DFT results

Task: estimate the DFT-PBEsol result for LaIrAl₃ (I4mm, no. 107).
Answer: electronic density of states near the Fermi level (within about 0.2 eV) 0.612 states/eV per atom

Task: estimate the HISS result for Ti₂Co₂NiSi₄(11-20) (P-3m1, no. 164) (5.7 Å film).
Answer: electronic density of states near the Fermi level (within about 0.2 eV) 0.313 states/eV per atom

Task: estimate the r2SCAN+rVV10 result for a 2D slab of Ti₂STe₃ (Pm, no. 6) (1 layer).
Answer: electronic density of states near the Fermi level (within about 0.2 eV) 0.332 states/eV per atom

Task: estimate the HSE12s result for MnPdGa₂(110) (P4/mmm, no. 123) (7.9 Å film).
Answer: electronic density of states near the Fermi level (within about 0.2 eV) 0.298 states/eV per atom, spin polarization around the Fermi energy -14.65 % and maximum spin magnetic moment on a single atom 4.213 Bohr magnetons

Task: estimate the HSE12 result for YAuSi (P-62m, no. 189).
Answer: electronic density of states near the Fermi level (within about 0.2 eV) 0.112 states/eV per atom

Q: What does SOGGA give for NbWMo₂C₂(001) (P2₁, no. 4) (12.1 Å film)?
A: The electronic density of states near the Fermi level (within about 0.2 eV) is 0.659 states/eV per atom.

Q: What does DFT-HSE06 give for Sc₂PdAg(110) (P4/mmm, no. 123) (7.0 Å film) (remark: doubtful: the k-mesh, or the interpolation on it, may be too coarse)?
A: The electronic density of states near the Fermi level (within about 0.2 eV) is 0.635 states/eV per atom.

Q: What does DFT-r2SCAN give for Pd₂Ge(101) (I4/mmm, no. 139) (13.3 Å film)?
A: The electronic density of states near the Fermi level (within about 0.2 eV) is 0.282 states/eV per atom.

Q: What does DFT (LDA) give for the (110) surface of CaAuZn3 (Cmcm) (5.1 Å film) (remark: doubtful)?
A: The electronic density of states near the Fermi level (within about 0.2 eV) is 0.463 states/eV per atom.

Task: estimate the SCAN+rVV10 result for Y₄ScSe₄ (I4/m, no. 87).
Answer: electronic density of states near the Fermi level (within about 0.2 eV) 0.702 states/eV per atom

Q: What does DFT-PBEsol give for Y₃NiGa₃Si₂ (P-62m, no. 189)?
A: The electronic density of states near the Fermi level (within about 0.2 eV) is 0.471 states/eV per atom, the Voigt–Reuss–Hill shear modulus is 57.89 GPa, the VRH-averaged elastic modulus E is 144.2 GPa, the C11 is 142.1 GPa, the C12 is 66.62 GPa and the C13 is 63.33 GPa.

Task: estimate the r2SCAN-L result for the (10-11) surface of D019 WIr3 (P63/mmc) (16.1 Å film).
Answer: electronic density of states near the Fermi level (within about 0.2 eV) 0.746 states/eV per atom

Task: estimate the HSE12 result for the (010) surface of AlCu (P21/m) (6.0 Å film).
Answer: electronic density of states near the Fermi level (within about 0.2 eV) 0.254 states/eV per atom

Q: What does OFR2 give for MoPt₃Cu₂(101) (P4/mmm, no. 123) (10.7 Å film)?
A: The electronic density of states near the Fermi level (within about 0.2 eV) is 0.702 states/eV per atom.

Task: estimate the HISS result for Hf₂FeIn(110) (P4/mmm, no. 123) (8.6 Å film).
Answer: electronic density of states near the Fermi level (within about 0.2 eV) 0.631 states/eV per atom

Task: estimate the DFT-r2SCAN result for the (10-10) surface of TiTaAl (P63/mmc) (15.8 Å film).
Answer: electronic density of states near the Fermi level (within about 0.2 eV) 0.616 states/eV per atom